DFT results

crystal & symmetry & case & theory & remark & result \\
\hline
amorphous SiBCN containing 8 atomic percent hydrogen (modeled as Si28B24N54C8H10) & - & reaction Si-N + NH3 → Si-NH2 + H-N of one molecule with one Si-N bond, for one representative 1.75 Å Si–N bond, attacked Si coordinated by 4 N, leaving N by 3 Si, at 99° and 125° to the breaking bond & rev-vdW-DF2 on r²SCAN+rVV10 geometries & not checked against measurements; the glass is a bond-switching model; this glass's gap and easiest reactions may be those of defects & initial-state energy (molecule next to the bond) referenced to the free gas and the bare glass -0.64 eV \\
Ce-alloyed polar Pca2₁ HfO2 with Ce on 12.5% of cation sites & - & (001) film, 0% epitaxial strain, one Hf28Ce4O64 SQS supercell & r²SCAN+rVV10 & - & ECN(Ce) 6.7; mean interatomic distance from Ce to its bonded neighbors 2.268 angstrom; ECN(Hf) 6.8; mean interatomic distance from Hf to its bonded neighbors 2.136 angstrom; ECN(O) 3.4; mean interatomic distance from O to its bonded neighbors 2.146 angstrom \\
amorphous Al2O3 layer between (110)-oriented molybdenum electrodes with an additional 6.2 oxygen atoms per square nanometre & - & Mo atom (bonded to 2 O at 2.06 to 2.23 Å and 7 Mo at 2.60 to 3.25 Å; 2.9 Å from the defect's centre; in the electrode's outer plane) at a Mo vacancy (0.3 Å outside the electrode's outer plane) in a stack & r²SCAN ΔSCF & atoms' shifts narrowly missed their lab check; one small model of the interface; the stack has a lower, rebuilt form & Mo 3d binding energy shift with respect to the same atom without the defect -0.13 eV \\
regular O atom near the interface between a-Al2O3 and the bixbyite-structure In2O3(001) beneath it & - & 1.9 Å into the amorphous Al2O3 from interface 1, total charge +1, reaction: O-H → H on another O, sought towards the channel's middle & r²SCAN + harmonic transition-state theory & one path at one site in one model; the products have a lower arrangement; only H's modes are counted; no tunnelling; not checked against measurements & kH/kD for the reverse reaction at 125 °C 3.4; kH/kD for the reverse reaction at 400 °C 2.2 \\
bare GaAs(111)A-(2×2) & - & neutral C atom on As's site, in-plane supercell area 1.66 nm² & rev-vdW-DF2//r²SCAN+rVV10 & r2SCAN+rVV10 missed its lab check; a carrier lies partly on the slab's underside & segregation energy from the sixth atomic layer to the second atomic layer (a fourfold site) (negative if favourable) 0.07 eV; segregation energy from the sixth atomic layer to the second atomic layer (a threefold site) (negative if favourable) 0.69 eV; E_seg(6→4), negative = favourable 0.15 eV \\
transition state in the aqueous oxidation of the Ge-H bond of GeH(SiH3)(OH)-H (a cluster model of SiGe) by peracetic acid & - & 3 further explicit waters, etchant at 1 mol/L, one-step oxidation; at this point: Ge-O forms, H-O forms, Ge-H breaks and O-O breaks & ωB97M-V/SMD//B3LYP-D4 & probably too high, as this functional overestimates saddles with a long O-O bond & Ge–H(leaving group) Wiberg bond index 0.65; intrinsic atomic orbital (IAO) charge on the Ge center 0.70 e; IAO partial charge of the leaving hydrogen atom -0.01 e; forming-bond Ge–O Wiberg index 0.10 \\
polar orthorhombic (Pca21) ZrO2 with Ga on 6.25% of the cation sites and compensating vacancies on 1.56% of the O sites & - & (111) film at +2% biaxial strain, one quasi-random Zr30Ga2O63 cell, single domain, axis 1 the long one and 3 along the polarization as counted from fluorite & r²SCAN+rVV10 & not checked against measurements & e33 -1.38 C/m²; e31 -2.24 C/m²; e32 -2.50 C/m²; e15 -0.28 C/m²; e24 1.05 C/m² \\
alpha-quartz SiO2 & P3_221 & H interstitial defect paired with a S-for-O substitution (H(i)–S(O)), in the q = -1 charge state & r2SCAN meta-GGA & such values missed their lab check & ΔEB(O 1s) w.r.t. perfect bulk (initial-state approx., 1 atom, 1.6 Å from defect center) -1.52 eV; ΔEB(O 1s) w.r.t. perfect bulk (initial-state approx., 1 atom, 1.7 Å from defect center) -1.57 eV; ΔEB(O 1s) w.r.t. perfect bulk (initial-state approx., 1 atom, 1.8 Å from defect center) -1.41 eV; initial-state chemical shift of the O 1s binding energy with respect to the defect-free host, averaged over 2 atoms located 3.5 Å from the center of the defect -0.83 eV; ΔEB(O 1s) w.r.t. perfect bulk (initial-state approx., 1 atom, 4.0 Å from defect center) -0.71 eV; ΔEB(O 1s) w.r.t. perfect bulk (initial-state approx., 1 atom, 4.2 Å from defect center) -0.65 eV \\
tetragonal (P42/nmc) ZrO2 with Al on 12.5% of the cation sites and W on 6.25% of the cation sites & - & stress-free, one quasi-random Zr26Al4W2O64 cell & r²SCAN+rVV10 & this method missed its lab check; the tetragonal cell is distorted, and is tetragonal only on average & tr(ε^S)/3 (static, relative) 31.6; lowest principal clamped static permittivity ε^S 19.3; intermediate principal static dielectric constant (strain-clamped) 30.4; largest principal low-frequency dielectric constant, clamped (fixed strain) 45.0 \\
amorphous In-Ga-Zn oxide (In:Ga:Zn = 1:1:2) & - & Zn atom (neighbours O at 1.88, 1.91 and 2.00 Å; H at 1.80 Å; nearest metal In at 3.05 Å; 1.8 Å from the defect) at an O vacancy holding two H (charge +2; as one H on metal and a hydroxyl; the missing O was bonded to 1 In, 1 Ga and 2 Zn; nearest metals In at 2.0 Å, Zn at 2.2 Å, Zn at 2.4 Å, Ga at 2.6 Å and Zn at 3.5 Å) & HSE06 ΔSCF on r²SCAN geometries & not checked against measurements; a learned potential made the glass; includes a lasting rearrangement of the glass; without the cell's charged background, about 0.2 eV higher per unit of positive charge & Zn 2p core-level binding energy shift relative to the Zn average in the defect-free film 0.55 eV \\
amorphous indium gallium zinc oxide with an atomic ratio of In:Ga:Zn = 2:1:1 & - & O atom (bonded to 1 In, 1 Ga and 2 Zn; 2.26 Å from the defect) at an O vacancy (charge +2; the missing O was bonded to 3 In; nearest metals In at 2.2 Å, In at 2.5 Å, Ga at 2.7 Å, Zn at 2.7 Å and Zn at 2.8 Å) & r2SCAN meta-GGA & such values missed their lab check; a learned potential made the glass; includes a lasting rearrangement of the glass; the sign means little, as η is near 1 & nuclear quadrupole coupling constant C_Q of ¹⁷O -2.92 MHz; EFG tensor asymmetry 0.97 \\
a-MoO3 with 4.1 OH/nm² (Mo native oxide model) & - & butanal adsorbed, in-plane cell area 1.46 nm² & optB88-vdW//r²SCAN+rVV10 & not checked against measurements; one patch of a glass that a learned potential made & energy of molecular adsorption, with negative values meaning bound -1.16 eV \\
amorphous form of Ga2O3 & - & O atom (of a hydroxyl; neighbours Ga at 1.90 Å (which has 5 O), Ga at 2.01 Å (6 O); H at 0.969 Å; 0.97 Å from the defect) at interstitial H (charge +1; as a hydroxyl; nearest metals Ga at 2.3 Å, Ga at 2.6 Å, Ga at 2.7 Å, Ga at 2.8 Å and Ga at 2.9 Å) & r²SCAN ΔSCF & a learned potential made the glass; includes a lasting rearrangement of the glass; without the cell's charged background, about 0.2 eV higher per unit of positive charge & O 1s core-level binding energy shift relative to the O average in the defect-free film 1.39 eV \\
wurtzite GaN with 4.17% Li and 8.33% Zr on the cation sublattice & - & stress-free, single Ga42Zr4Li2N48 special quasirandom structure, lowest-barrier path found without constraints for polarization reversal in 48 formula units & r²SCAN+rVV10 & - & volume per cation at the transition state 23.82 Å³; ratio of lattice constants c/a at the transition state 1.636; calculated bandgap energy (at the transition state) 1.9 eV \\
single Co adatom at an A step (with a square microfacet) of Ni(111) & - & - & transition-state theory on RPBE & the same calculation in r2SCAN+rVV10 missed its lab check on barriers & jump rate per path parallel to the step at its foot, 25 °C 86000 s⁻¹; jump rate per path parallel to the step at its foot, 100 °C 3.1e+06 s⁻¹; jump rate per path parallel to the step at its foot, 250 °C 1.9e+08 s⁻¹; jump rate per path parallel to the step at its foot, 400 °C 1.8e+09 s⁻¹ \\
SiCl3 + CH3Cl abstraction channel of the gas-phase SiCl4 + CH3 reaction & - & - & ωB97X-D3(BJ) & - & R_Si–Cl (reacting bond in reactant 1) 2.02 angstrom; BO_Mayer(Si–Cl) of the reacting bond in reactant 1 1.25; Hirshfeld charge of Si in the first reactant 0.34 e \\
Co & P6_3/mmc & unsupported 0.74-nm-thick nanosheet with (11-20) faces, made, 6 monolayers & DFT (PBEsol) & this method missed its lab check on elements' work functions & work function 4.45 eV \\
an isolated pair of neutral S and Te atoms & - & lowest electronic state found, head-on collision, by centre-of-mass energy & scalar-relativistic Hartree-Fock & not checked against measurements & classical turning point at 1 eV 1.864 angstrom; classical turning point at 3 eV 1.780 angstrom; classical turning point at 10 eV 1.614 angstrom; classical turning point at 30 eV 1.399 angstrom; classical turning point at 100 eV 1.101 angstrom; classical turning point at 300 eV 0.827 angstrom \\
gas-phase dissociative electron attachment e⁻ + IrCp(N2) → IrCp⁻ + N2 & - & - & r²SCAN-D4//ωB97X-D3(BJ) & not checked against measurements & reaction threshold energy from thermochemistry at 0 K 0.65 eV \\
fourth transition state in the aqueous cleavage of the Si-N bond of SiF3-N(SiH3)2 (a cluster model of silicon nitride) by NH2OH (by its O) & - & 3 further explicit waters, etchant at 1 mol/L, associative path; at this point: Si-N breaks & B3LYP-D4/C-PCM & - & Si-N bond distance (bond to the leaving group) 2.602 angstrom; imag. freq. (abs. value) 106 cm⁻¹ \\
diamond cubic Si & Fd-3m & Cr on a lattice site (Cr(Si)), charge 0, spin 1, about Td symmetry, nucleus: Si with 4 Si at 2.35 to 2.36 Å, 5.95 Å from the atom with the most spin, mean of 12 alike & r²SCAN on HSE06 geometries & may be spin-contaminated; the isotropic part lacks core polarization & isotropic ²⁹Si hyperfine parameter A_iso 4.34 MHz; anisotropic ²⁹Si hyperfine constant b (A∥ = a + 2b) 0.84 MHz \\
the aqueous cleavage of the Si-H bond of Si(OH)F2-H by F⁻ & - & 3 further explicit waters, etchant at 1 mol/L, associative path & ωB97M-V/C-PCM//B3LYP-D4 & this method missed its lab check & overall free-energy barrier ΔG‡ (25 °C, largest climb from the reactants or any earlier minimum) 106.9 kJ/mol; log10 of the per-bond transition state theory rate in s⁻¹ at 25 °C in 1 M etchant -5.9 \\
antipolar orthorhombic (Pbca) HfO2 with Y on 12.5% of the cation sites, Ge on 6.25% of the cation sites and compensating vacancies on 3.12% of the O sites & - & stress-free, one quasi-random Hf26Y4Ge2O62 cell & HSE06 on r²SCAN+rVV10 geometries & not checked against measurements & ΔE vs. Pca2_1 4.2 meV per formula unit \\
Ru(EtCp)(dmpd) adsorbed on Ru(10-11) & - & dmpd: 2,4-dimethylpentadienyl & rev-vdW-DF2 & this method missed its lab check on binding energies & harmonic ΔG_ads at 200 °C, 10 Pa -0.50 eV; harmonic ΔG_ads at 300 °C, 10 Pa -0.21 eV; harmonic ΔG_ads at 400 °C, 10 Pa 0.07 eV \\